crystal  space group  system  method  remark  result
Ag3Cu3In2  Pm, monoclinic  -  PBE  -  mean distance from the In site to its 12 nearest neighbours 2.891 Å
Li5AgO2S  P4/mmm  +1.5% uniaxial strain along [100]  PBE  -  hole mass (harmonic mean over directions) 1.140 m_e
InAl4N5  R-3m, rhombohedral  -0.75% (0001) biaxial strain  SevenNet-l3i5 (machine-learned potential)  -  energy relative to the unstrained cell 1.918 meV/atom; mean in-plane stress, positive in tension -4.454 GPa
HfZr3O8  P-4m2, tetragonal  -1.6% uniaxial strain parallel to [001]  PBEsol  -  volume 10.9 Å³/atom
MgCdZn2O4  Amm2, orthorhombic  +1.5% uniaxial strain parallel to [010]  PBE  -  volume 14.1 Å³/atom
MnPO3  -  2D slab  PBEsol  not the ground state  mean distance to the nearest neighbour 1.693 Å; height between the outermost atoms 2.676 Å; lattice constant a 5.101 Å; mean distance from the Mn site to its 6 nearest neighbours 2.238 Å
Nb2AsP  Imm2, orthorhombic  -  PET-MAD-S 1.6 (machine-learned potential)  -  bulk modulus 163 GPa
InGaAl3N5  R3m, rhombohedral  -  r2SCAN  -  mean electron effective mass 0.25 m_e
MnFe2Co  Pmmm, orthorhombic  -  MEAM (force field)  -  lowest optical phonon at the zone centre (negative if imaginary) 65.81 cm⁻¹
PbCaTi2O6  P4/mmm  -  r2SCAN  -  theoretical band gap 2.26 eV
CaCdSb  P-62m, hexagonal  -  revPBE  doubtful: it includes the strain energy of another functional's geometry  formation energy -0.47 eV/atom
GeSi3C3Sn  Cm, monoclinic  -  rSCAN  doubtful: it includes the strain energy of another functional's geometry  formation energy 0.45 eV/atom